Calculated properties

Al6Ba4O13 (I-43m), temperature: 1000, phases: crystal; DFT-r2SCAN; AIMD crystal volume at 1000 K 17.89 A^3/atom